First-principles data

We ran r²SCANh on In7Ga24VN32 in P-43m and found that its calculated band gap E_g is 0.93 eV.

When NbAgCs2S4 in Fddd is calculated with HSE, the calculated band gap E_g is 3.18 eV.

We ran r²SCAN on Hf27BC26 in Fm-3m (non-spin-polarized) and found that its calculated band gap E_g is 0.00 eV.

When In2TeSe2 in I41md is calculated with DD-r²SCANH with spin-orbit coupling, the calculated band gap E_g is 2.49 eV.

We ran HSE on Hf2ON2 in P1 and found that its calculated band gap E_g is 3.08 eV.

When SnZnCu2Te3Se in Cm is calculated with HSE, the calculated band gap E_g is 0.40 eV.

When ordered Bi2Se2.5S0.5 in C2/m is calculated with HSE, the calculated band gap E_g is 0.51 eV.

When CdSr4Ba11O16 in I4/mmm is calculated with r²SCAN0, the calculated band gap E_g is 4.58 eV.

We ran HSE on GeSb4Se7 in P-3m1 and found that its calculated band gap E_g is 0.39 eV.

When CeScSi in I4/mmm is calculated with r²SCAN+rVV10, the calculated band gap E_g is 0.00 eV.

When PSe in Pbcn is calculated with r²SCAN+D4, the calculated band gap E_g is 1.10 eV.

We ran HSEsol on RuHg3Mg8S12 in P1 and found that its calculated band gap E_g is 1.82 eV.

We ran DD-r²SCANH on Er4O4S3 in Amm2 (remark: 4f levels left out) and found that its calculated band gap E_g is 3.45 eV.

We ran r²SCAN on Pd2ScLaGe2 in P-3m1 and found that its calculated band gap E_g is 0.00 eV.

When Bi3AsS3 in P21/m is calculated with HSE (remark: without spin-orbit coupling), the calculated band gap E_g is 0.69 eV.

When Ga2BiS4 in P4/nnc is calculated with HSE, the calculated band gap E_g is 3.30 eV.